NiAu31Tl15PbSb2As2P28 in Pm
functional: LDA
formation energy per atom: -0.12 eV per atom

NiIr11PtCdSn12Bi2 in P3m1
functional: r2SCAN
remark: with most of the surface rearranged
elongation of the Wulff shape: 1
equilibrium morphology flatness: 3.39
relative area of the most exposed facet family in the Wulff construction: 65 %
mean surface energy of the equilibrium morphology: 0.62 J/m²
nanoparticle formation energy (size 5 nm): -0.082 eV per atom
ECS sphericity: 0.69